First-principles data

Crystal	Space group	Case	experiment	Theory	Remark	Result
(11$\bar{2}$0) RhNiCu$_2$ surface	R$\bar{3}$m	7.7 Å thick layer	-	MS-B86bl	-	work function 4.23 eV
ordered Sr₀.₅Ca₀.₅InAlTe₀.₅Se₃.₅	P1, triclinic	-	-	M06-SX	-	calculated electronic band gap 2.50 eV
(101) ordered Ta$_{0.2}$Nb$_{0.8}$Mn surface	P4/mmm	11.9 Å thick layer	-	r2SCAN	-	average distance from each atom to its closest neighbor 2.525 Å; film thickness (nucleus to nucleus) 11.12 Å; shortest interatomic distance 2.358 Å
Ag2SnTiS4	Pmn21	Li substituting for Sn, 1 in 4	-	PBEsol	doubtful	total spin moment per cell 0.433 μB; largest atomic spin magnetic moment 0.035 μB
TiCoPtAl	I$\bar{4}$m2	neutral titanium on the aluminum site, 32 atoms/cell	-	r2SCAN	-	near-E$_F$ spin polarization 26.93 %; largest atomic spin magnetic moment 0.966 μB
(001) Ir$_2$In$_5$ surface	C2/c	3.8 Å thick layer	-	LDA	-	average DOS within approximately ±0.2 eV of the Fermi level 0.637 states/eV per atom
cubic perovskite TlMnCl3	Pm-3m	neutral Cl vacancy, 30-atom cell, from the pure elements	-	r2SCAN	-	ΔE$_f$ 4.31 eV
Ag3TiF7	R3m	neutral H interstitial, 33-atom cell, from the pure elements	-	HSE06	doubtful: it includes the strain energy of another functional's geometry	ΔE$_f$ 0.93 eV
MgNi$_2$Ga	P4/mmm	-	-	MACE-MPA-0 (machine-learned potential)	-	single-crystal elastic constant C44 76.64 GPa; isotropic Poisson ratio (VRH) 0.336
(110) L21 TiMn$_2$Ge surface	-	8.2 Å thick layer	-	PBEsol	doubtful	work function 4.50 eV
HoAsO4	I41/amd	(110) surface, 10.0 Å film	-	PBEsol	doubtful: the cells may be in different spin or electronic states, so their differences needn't come from the stated change	specific surface energy 0.63 J/m²
(110) Li$_2$ZnSi surface	F$\bar{4}$3m	6.3 Å thick layer	-	LDA	-	calculated electronic band gap 0.00 eV
Ta$_2$O$_5$	C2/m	-	Ta2O5 (amorphous): Young's modulus 140 GPa (film); Ta2O5 (phase not stated): shear modulus 58 GPa (effective C44 of textured sputtered film, surface acoustic waves), Poisson's ratio 0.23 (deposited film), longitudinal speed of sound 4.8 km/s (textured sputtered film, surface acoustic waves), transverse speed of sound 2.6 km/s (textured sputtered film, surface acoustic waves)	HSE06	-	G$_H$ 26.67 GPa; Young's modulus (Voigt–Reuss–Hill average) 71.30 GPa; isotropic Poisson ratio (VRH) 0.337; longitudinal wave velocity of the polycrystalline aggregate 4.317 km/s; polycrystalline transverse sound velocity 2.143 km/s; Debye temperature derived from elastic moduli 272.9 K
MgAuIn	P$\bar{6}$2m	neutral gold on the magnesium site, vs. pure elements, 27 atoms/cell	-	r2SCAN+rVV10	doubtful: it includes the strain energy of another functional's geometry	ΔE$_f$ 0.79 eV
La$_6$P$_5$S	C2/m	-	-	PBEsol	-	average DOS within approximately ±0.4 eV of the Fermi level 0.207 states/eV per atom; G$_H$ 47.27 GPa; Young's modulus (Voigt–Reuss–Hill average) 118.6 GPa; isotropic Poisson ratio (VRH) 0.255; longitudinal wave velocity of the polycrystalline aggregate 5.179 km/s; polycrystalline transverse sound velocity 2.971 km/s
Cd$_3$Zn$_2$S$_3$Te$_2$	I$\bar{4}$m2	-	-	PET-OMat-S+D3(BJ) (machine-learned potential)	-	G$_H$ 17.74 GPa; Young's modulus (Voigt–Reuss–Hill average) 47.94 GPa; single-crystal elastic constant C11 87.75 GPa; single-crystal elastic constant C12 28.40 GPa; single-crystal elastic constant C13 45.92 GPa; single-crystal elastic constant C33 68.12 GPa
Ba$_2$Au	I4/mmm	lanthanum incorporated on the barium sublattice, substituted fraction x = 1/18	-	HSEsol	-	average DOS within approximately ±0.4 eV of the Fermi level 0.749 states/eV per atom
(001) Ni$_2$SeTe$_2$ surface	P$\bar{1}$	9.9 Å thick layer	-	HSE06	doubtful: it includes the strain energy of another functional's geometry	specific surface energy -0.07 J/m²
Fe2GaB2	Cmmm	-	-	PBEsol	-	average DOS within approximately ±0.4 eV of the Fermi level 0.506 states/eV per atom; near-E$_F$ spin polarization -12.59 %; largest atomic spin magnetic moment 1.259 μB
SrMn$_2$Sb$_2$	P$\bar{3}$m1	sulfur incorporated on the antimony sublattice, substituted fraction x = 1/12	-	GAM	doubtful: it includes the strain energy of another functional's geometry	energy of substitution -0.55 eV
Ga$_6$N$_3$P$_2$As	C222	mercury incorporated on the gallium sublattice (site 2 of 2), 16.7% Hg substitution	-	r2SCAN	-	calculated E$_{LUMO}$ − E$_{HOMO}$ 0.000 eV
Pt3Cu5	Cmmm	Cd substituting for Cu (site 1 of 3), 1 in 20	-	PBEsol	-	average DOS within approximately ±0.4 eV of the Fermi level 0.675 states/eV per atom
ordered Ga$_{0.5}$Al$_{0.5}$Bi	R3m	-	-	N12	doubtful: it includes the strain energy of another functional's geometry	E$_{form}$ 0.16 eV per atom
Cs$_2$AgVS$_4$	Fddd	-	-	HSE06	-	calculated largest eigenvalue gap in the neighborhood of the Fermi level 2.426 eV; calculated E$_{LUMO}$ − E$_{HOMO}$ 2.426 eV